First-principles data

Within PBEsol, the (11-20) surface of Al2AsSb (R3m) (8.5 Å film) is found to have a calculated band gap of 0.87 eV.